r2SCAN+rVV10 gives a P4_2/nmc ZrO2(100)/C2/c PrNbO4(010) stack a work of separation W_sep of 1.62 J m⁻², a shortest film–substrate distance of 2.21 angstrom and an interface dipole of -0.215 eV. r2SCAN+rVV10 with HSE06 band edges gives I4/mmm Pt2Si(100) on P63/m Si3N4(10-10) (remark: this method failed a lab check: a barrier's change between two metals on one substrate) an n-type barrier height of 4.52 eV and a p-type barrier height of 1.27 eV. HSE06 with spin–orbit coupling predicts that the Ga0.6875In0.3125As–Al0.6875In0.3125As heterointerface (substrate: In0.25Al0.75As(110)) has an Ec(second layer) - Ec(first layer) of 0.711 eV, an Ev(first layer) - Ev(second layer) of 0.351 eV, a calculated bandgap of the first layer of 0.815 eV and a calculated bandgap of the second layer of 1.88 eV. r2SCAN+rVV10 with HSE06 band edges gives Fm-3m BaF2(111) grown on I4/mmm Bi2O2Se(101), coincidence cell 2 an Ev(film) - Ev(substrate) of -4.37 eV and an Ec(film) - Ec(substrate) of 3.51 eV. r2SCAN+rVV10 predicts that I4/mmm ZrAl3(001) on Fm-3m LiH(100) has a shortest film–substrate distance of 2.14 angstrom and an interface dipole of 1.06 eV. r2SCAN+rVV10 with HSE06 band edges predicts that R-3m MgAl2Se4(0001) grown on R-3m YOF(0001) has an Ev(film) - Ev(substrate) of 1.98 eV and an Ec(film) - Ec(substrate) of -2.72 eV. r2SCAN+rVV10 with HSE06 band edges predicts that Fm-3m CsF(100) grown on Fm-3m NaBr(100) has an Ev(film) - Ev(substrate) of -2.81 eV and an Ec(film) - Ec(substrate) of -0.804 eV. r2SCAN+rVV10 with HSE06 band edges gives Fm-3m CaO(100) grown on Fddd InOF(011) an Ev(film) - Ev(substrate) of 1.44 eV and an Ec(film) - Ec(substrate) of 3.61 eV. r2SCAN+rVV10 gives P-4m2 InGaSb2(100) [zincblende (110)] on P42/mnm MgF2(110) a work of separation W_sep of 0.606 J m⁻², a shortest film–substrate distance of 2.37 angstrom and an interface dipole of -0.302 eV. r2SCAN+rVV10 predicts that Fm-3m KF(100) on Pnma LaGaO3(100) has a work of separation W_sep of 0.601 J m⁻², a shortest film–substrate distance of 2.38 angstrom and an interface dipole of -2.00 eV. r2SCAN+rVV10 gives a Fm-3m Ar(110)/P4_2/m PdS(101) stack a work of separation W_sep of 0.159 J m⁻², a shortest film–substrate distance of 2.91 angstrom and an interface dipole of -0.539 eV. r2SCAN+rVV10 gives a Fm-3m Xe(100)/Fm-3m CsF(100) stack a work of separation W_sep of 0.139 J m⁻², a shortest film–substrate distance of 3.84 angstrom and an interface dipole of 0.119 eV.